| Crystal | Symmetry | Functional | Bulk modulus [GPa] |
|---|---|---|---|
| Ru4Pt3 | I4/mmm | DFT-r2SCAN | 302 |